Simulation summary

SnGe<sub>13</sub> [Imm2, #44], neutral tin on the germanium site (site 6 of 7), 28 atoms/cell by GFN1-xTB (tight binding) -> density of states within about 0.4 eV of the Fermi level 0.074 states/eV per atom
NiBiF<sub>5</sub> [C2/c, #15] by r²SCAN (remark: not the ground state) -> calculated widest gap near the Fermi level 2.903 eV, calculated gap between filled and empty levels 2.903 eV